With WC, we obtain for corundum-type indium oxide (applied [0001]–[1-100] shear of +1.5%) a calculated band-gap energy of 1.11 eV. In experiments on unstrained In2O3 (corundum (α), R-3c), the optical gap is 3.7 eV.
With PBE0, we obtain for ScGaAl2O6 [P-3m1] (+3% uniaxial strain along [0001], other dimensions held) a calculated band-gap energy of 5.74 eV.
Calculations on trigonal Ga₃AlSe₂S₂ [P3m1] with HSE06+D3 yield a calculated band-gap energy of 2.17 eV.
Calculations on tetragonal CaScPb₆ [P4/mmm] (fixed CaScIn₆ cell) with TPSS yield a calculated band-gap energy of 0.00 eV.
Calculations on orthorhombic ScRh₄In₃ [Pmmm] (-1.5% [010] uniaxial strain) with PBEsol yield a calculated band-gap energy of 0.00 eV.
With sX-LDA, we obtain for rhombohedral GaAl₄PSb₄ [R3m] a calculated band-gap energy of 0.37 eV.
With LDA, we obtain for ZrSi2-type hafnium digermanide a calculated band-gap energy of 0.00 eV. As measured, it has a band gap of 0 eV (a metal, no gap).
Calculations on In2VCl5Br [I4mm] with HSE06 yield a calculated band-gap energy of 0.00 eV.
With HSE06+D3, we obtain for orthorhombic ScSeCl [Pmmn] a calculated band-gap energy of 2.37 eV.
Calculations on orthorhombic Au₂HgSnS₂Te₂ [Fmm2] with r²SCAN (remark: doubtful: the gap is so narrow that the bands may be crossed or inverted) yield a calculated band-gap energy of 0.03 eV.
Calculations on CsCl-type RhIn [Pm-3m] (+1.5% uniaxial strain along [111]) with HSEsol yield a calculated band-gap energy of 0.00 eV.
Calculations on trigonal NbW₃Se₇Te [P3m1] with rVV10 yield a calculated band-gap energy of 0.00 eV.